First-principles data

gaseous SbFBr2 (name: dibromofluoroantimony) was studied in ωB97M-V//ωB97X-D3(BJ), where its Br 4p share of the orbital emptied by vertical ionization equals 59 %, its Sb 5p share of the orbital emptied by vertical ionization equals 19 %, its Sb 5s share of the orbital emptied by vertical ionization equals 15 %, its F 2p share of the orbital emptied by vertical ionization equals 5 % and its root-mean-square radius of the orbital emptied by vertical ionization equals 2.2 Å.
gaseous tBuBr (name: tert-butyl bromide) was studied in ωB97M-V//ωB97X-D3(BJ), where its Br 4p share of the orbital emptied by vertical ionization equals 92 %, its C 2p share of the orbital emptied by vertical ionization equals 4 % and its root-mean-square radius of the orbital emptied by vertical ionization equals 1.5 Å.
Within ωB97M-V//ωB97X-D3(BJ), gaseous Br2 (name: bromine) is found to have a Br 4p share of the orbital emptied by vertical ionization of 100 % and a root-mean-square radius of the orbital emptied by vertical ionization of 1.7 Å.
gaseous InBr (name: indium monobromide) was studied in ωB97M-V//ωB97X-D3(BJ), where its Br 4p share of the orbital emptied by vertical ionization equals 48 %, its In 5s share of the orbital emptied by vertical ionization equals 37 %, its In 5p share of the orbital emptied by vertical ionization equals 12 % and its root-mean-square radius of the orbital emptied by vertical ionization equals 2.1 Å.
Within ωB97M-V//ωB97X-D3(BJ), gaseous BBr2 (name: boron dibromide) is found to have a Br 4p share of the orbital emptied by vertical ionization of 33 %, a B 2p share of the orbital emptied by vertical ionization of 32 %, a B 2s share of the orbital emptied by vertical ionization of 26 %, a share of the orbital emptied by vertical ionization that lies outside the free atoms' occupied shells of 9 % and a root-mean-square radius of the orbital emptied by vertical ionization of 1.7 Å.
Within ωB97M-V//ωB97X-D3(BJ), gaseous CoBr3 (name: cobalt tribromide) is found to have a Br 4p share of the orbital emptied by vertical ionization of 100 % and a root-mean-square radius of the orbital emptied by vertical ionization of 2.5 Å.
gaseous BrNO (name: nitrosyl bromide) was studied in ωB97M-V//ωB97X-D3(BJ), where its Br 4p share of the orbital emptied by vertical ionization equals 70 %, its O 2p share of the orbital emptied by vertical ionization equals 13 %, its N 2p share of the orbital emptied by vertical ionization equals 12 % and its root-mean-square radius of the orbital emptied by vertical ionization equals 1.6 Å.